Crystal & Space group & Case & Theory & Conduction-band effective mass [m₀] \\
\hline
Ge1 O2 Sn1 & #129 & ε_biax = +0.8% in the (001) plane & r2SCAN+rVV10 & 0.27 \\